Calculated properties

crystal & space group & method & density of states within about 0.4 eV of the Fermi energy [states/eV per atom] & spin polarisation of the electronic states near the Fermi level [%] & maximum local spin moment [Bohr magnetons] \\
\hline
CoFeB & Cm, #8 & GGA-PBE & 0.810 & -32.53 & 1.990 \\